First-principles data

## SrYGaTe4 (strontium yttrium gallium telluride) (space group P2/c, monoclinic)
r²SCAN results
average volume per atom: 35.5 A^3/atom

## KNaMn4As2Te2 (space group Amm2)
r2SCAN+rVV10 results
enthalpy of formation: -0.68 eV per atom

## TcNi2B2 (technetium nickel boride) (space group Pmmn, orthorhombic)
r²SCAN results
enthalpy of formation: -0.31 eV per atom

## Ba-Ta-Zn compound BaTa3Zn5 (space group P-6m2, hexagonal)
r²SCAN results
ρ: 9.08 g/cm³
formation energy ΔE_cp relative to the most competing phases: 261 meV atom⁻¹
energy of cohesion: 3.61 eV per atom
electronic density of states at the Fermi level N(E_F): 0.50 per eV per atom

## MgCd3S4 (magnesium cadmium sulfide) (space group I-42m, tetragonal)
r²SCAN results
enthalpy of formation: -1.02 eV per atom

## Ni7B (nickel boride) (space group Cmcm, orthorhombic)
r²SCAN results
maximum on-site magnetic moment: 0.71 Bohr magnetons
μ_0M_s: 0.51 T
magnitude of the spin polarisation of the Fermi-level density of states: 64 %
energy gain of the FM state over the most stable alternative spin configuration: 25 meV per magnetic atom

## Sr2RhSe3F (space group P21/m)
r²SCAN results
magnetic moment per atom: 0.00 Bohr magnetons per atom

## La3Ag3Al2 (space group P21/m)
r²SCAN results
ρ: 6.53 g/cm³
formation energy ΔE_cp relative to the most competing phases: 18 meV atom⁻¹
electronic density of states at the Fermi level N(E_F): 0.50 per eV per atom

## Ti3MoN5 (space group P21)
r²SCAN results
enthalpy of formation: -1.47 eV per atom

## NaLiLu2N8O24 (space group P1, triclinic)
HSE results
calculated smallest direct band-gap energy E_g,dir: 5.19 eV
ρ: 3.16 g/cm³
formation energy ΔE_cp relative to the most competing phases: -5 meV atom⁻¹

## VBSeS3 (space group P-1, triclinic)
r2SCAN+rVV10 results
calculated VBM–CBM gap: 0.00 eV

## calomel (HgCl)
r²SCAN results
enthalpy of formation: -0.71 eV per atom
measured: formation enthalpy = -265.22 kJ/mol for Hg2Cl2 (298 K)

## Sr2Cu2IrO5 (strontium copper iridium oxide) (space group P-1, triclinic)
r²SCAN results
ρ: 7.23 g/cm³
formation energy ΔE_cp relative to the most competing phases: 116 meV atom⁻¹
energy of cohesion: 4.86 eV per atom
electronic density of states at the Fermi level N(E_F): 0.18 per eV per atom

## CuAg2SbO4 (space group P-1, triclinic)
r2SCAN+rVV10 results
maximum on-site magnetic moment: 0.25 Bohr magnetons
μ_0M_s: 0.07 T
magnitude of the spin polarisation of the Fermi-level density of states: 99 %
energy gain of the FM state over the most stable alternative spin configuration: 11 meV per magnetic atom

## SrCu3O3 (strontium copper oxide) (space group C2/m, monoclinic)
r²SCAN results
enthalpy of formation: -1.29 eV per atom

## V-Cr-Sn compound VCrSn (space group P4/nmm, tetragonal)
r²SCAN results
average volume per atom: 16.9 A^3/atom

## Hf3MoAs6 (hafnium molybdenum arsenide) (space group P21/m, monoclinic)
r2SCAN+rVV10 results
enthalpy of formation: -0.74 eV per atom

## Zr-Ni-Cu compound ZrNiCu2 (space group Cmcm, orthorhombic)
r²SCAN results
ρ: 8.21 g/cm³
formation energy ΔE_cp relative to the most competing phases: 78 meV atom⁻¹
energy of cohesion: 4.73 eV per atom
electronic density of states at the Fermi level N(E_F): 0.63 per eV per atom

## Cr-Ru-Ga-Al compound CrRu4Ga2Al (space group I4/mmm, tetragonal)
r²SCAN results
magnetic moment per atom: 0.15 Bohr magnetons per atom

## ScAuGeO5 (space group P212121, orthorhombic)
r²SCAN results
magnetic moment per atom: 0.00 Bohr magnetons per atom

## MgSO3·5H2O (space group P-1, triclinic)
r2SCAN+rVV10 results
average volume per atom: 8.5 A^3/atom

## B2S2O9 (space group C2)
the RPA on formation and cohesion (on r2SCAN's orbitals) results
RPA cohesive energy: 4.70 eV per atom
RPA formation energy: -1.72 eV per atom

## MgV4O5 (magnesium vanadium oxide) (space group C2/m, monoclinic)
r2SCAN+U results
compression modulus: 178 GPa

## Cr2Te3 (space group P-31c)
r²SCAN results
magnetocrystalline anisotropy field from self-consistent r2SCAN calculations: 4.4 T
magnetic hardness parameter κ (self-consistent r2SCAN): 2.01
upper bound on (BH)_max from self-consistent r2SCAN: 60 kJ/m³
μ_0M (r2SCAN): 0.55 T